DFT results

Calculations on Pb substituting for Sn in VSnO2 [R-3m] (25% Pb) with SCAN yield an electronic density of states near the Fermi level (within about 0.4 eV) of 0.389 states/eV per atom, a spin polarization around the Fermi energy of 72.49 %, a total magnetic moment per cell of 7.803 μ_B and a largest atomic spin magnetic moment of 1.825 μ_B. With r2SCAN, we obtain for monoclinic Bi₂In₃Sr₂ [C2/m] an average volume per atom of 32.3 A^3/atom. With r2SCAN+rVV10, we obtain for hexagonal AuC₂CuV₄ [P6̄m2] an electronic density of states near the Fermi level (within about 0.4 eV) of 0.640 states/eV per atom. With HISS, we obtain for monoclinic Mg₂NiO₄Zn [Pm] a magnetic moment of 0.25 μ_B/atom. With HSE06+D3, we obtain for an isolated sheet of monoclinic Hf₄SSe₉Ti [Cm] (1L) an EA of 5.02 eV. Calculations on a monoclinic Cu₄Ni₃(001) slab [C2/m] (slab thickness = 5.2 Å) with r2SCAN yield an electronic density of states near the Fermi level (within about 0.2 eV) of 0.701 states/eV per atom, a spin polarization around the Fermi energy of -52.34 % and a largest atomic spin magnetic moment of 0.733 μ_B. Calculations on a hexagonal SrZn₂(101̄0) slab [P6₃/mmc] (slab thickness = 5.0 Å) with HSE12s (remark: doubtful: it includes the strain energy of another functional's geometry) yield a surface energy γ of 0.45 J m⁻². With optB88-vdW, we obtain for a neutral Al interstitial in In3AlP2Sb2 [Fmm2] (32-atom cell, from the pure elements) (remark: doubtful: it includes the strain energy of another functional's geometry) a formation enthalpy of 1.89 eV. Calculations on an As substitutional on Te (site 3 of 3) in trigonal Hf₂Se₃Te₃Ti [P3m1] (1 out of 12) with r2SCAN+D3(BJ) yield an electronic density of states near the Fermi level (within about 0.4 eV) of 0.203 states/eV per atom. Calculations on a sheet of ZrSn2S2Se4 [C2/m] (2 layers) with rVV10 yield an IP of 6.03 eV. Calculations on DyPd2Pb [Fm-3m] with r2SCAN yield a magnetic moment of 1.20 μ_B/atom. With HSE06, we obtain for a Zr substitutional on Sr in cubic AgPd₄Sr [F4̄3m] (1 out of 4) an electronic density of states near the Fermi level (within about 0.4 eV) of 0.520 states/eV per atom. With PBEsol, we obtain for monoclinic In₃Sn₄Ti₄Tl [Cm] (remark: doubtful: the cell and its end members may not have kept one structure) an energy of mixing ΔE_mix (reference states: TiInSn and TiTlSn, both in space group Cmcm) of 15.84 meV atom⁻¹. With PBEsol, we obtain for a neutral Al-site vacancy (14-fold site) in orthorhombic Al₂CuIr [Cmme] (relative to the pure elements, supercell of 32 atoms) a formation enthalpy of 2.90 eV. With LDA, we obtain for an isolated sheet of monoclinic S₂SnTe₂W [Cm] (3 layers thick) (remark: doubtful) a work function φ of 5.51 eV. Calculations on a hexagonal Li₂NbSe₄V(112̄0) slab [P6̄m2] (slab thickness = 5.1 Å) with PBEsol yield a mean distance to the closest neighbouring atom of 2.467 angstrom, a geometric slab thickness excluding atomic radii of 3.916 angstrom and a minimum distance between any two atoms of 2.320 angstrom.